DFT results

AlB [R-3m, No. 166] by PET-OMAD-S (machine-learned potential) (remark: without LO-TO splitting) → highest Γ-point phonon frequency 959 cm^-1
SnSi₄ [C2/m, No. 12] by PET-OMAD-S (machine-learned potential) (remark: without LO-TO splitting) → highest Γ-point phonon frequency 481 cm^-1
H4SnP2F2 [C2/m], -3% biaxial strain in the (001) plane by rVV10 (remark: without LO-TO splitting) → highest Γ-point phonon frequency 2403 cm^-1
Ti₄ZnInO₂ [P-6m2, No. 187], ε_biax = +1.2% in the (10-10) plane by DFT (r2SCAN) (remark: without LO-TO splitting) → highest Γ-point phonon frequency 472 cm^-1
TaNbAs₄ [Cm, No. 8] by GAM (remark: without LO-TO splitting) → highest Γ-point phonon frequency 277 cm^-1
VP (vanadium monophosphide) [I4₁md, No. 109] by DFT (LDA) (remark: without LO-TO splitting) → highest Γ-point phonon frequency 418 cm^-1
VPd₂Pt [P4/mmm, No. 123] by DFT (LDA) (remark: without LO-TO splitting) → highest Γ-point phonon frequency 231 cm^-1
Li₃MoO₃F₃ [R3, No. 146] by DFT (PBEsol) (remark: without LO-TO splitting) → highest Γ-point phonon frequency 917 cm^-1
fluorite-type PtGa₂ [Fm-3m, No. 225], uniaxially strained by +1% along [001] by SevenNet-0 (machine-learned potential) (remark: without LO-TO splitting) → highest Γ-point phonon frequency 139 cm^-1
GaAl₃N₂Bi₂ [Cmm2, No. 35] by MACE-MPA-0 (machine-learned potential) (remark: doubtful: it relaxed to a cell whose proportions differ from the given one's by over 8%; without LO-TO splitting) → highest Γ-point phonon frequency 663 cm^-1
ZnPtAs [F-43m, No. 216], lattice fixed to that of MgPtAs by HSE03+SOC (remark: without LO-TO splitting) → highest Γ-point phonon frequency 144 cm^-1
IrPt₃ [P4/mmm, No. 123] by DFT (r2SCAN) (remark: without LO-TO splitting) → highest Γ-point phonon frequency 188 cm^-1